Simulation summary

| Compound | Case | Functional | Remark | Principal ²⁷Al hyperfine value (smallest in size) [MHz] | Principal ²⁷Al hyperfine value (middle in size) [MHz] | Principal ²⁷Al hyperfine value (largest in size) [MHz] |
|---|---|---|---|---|---|---|
| wurtzite aluminum nitride | Mg_Al-B_Al complex, charge 0, spin 1/2, about Cs symmetry, nucleus: Al with 4 N at 1.89 to 1.90 Å, 4.6 Å from the atom with the most spin, mean of 2 alike | HSE06 hybrid DFT | the isotropic part lacks core polarization | 2.41 | 2.44 | 5.78 |
| sapphire (alumina) | Ca_Al center, charge +2, spin 3/2, about C3 symmetry, nucleus: Al with 6 O at 1.85 to 1.97 Å, 1.88 Å from the atom with the most spin, mean of 3 alike | HSE06 hybrid DFT | the ground state is unsure; the isotropic part lacks core polarization | -3.24 | -3.90 | -4.17 |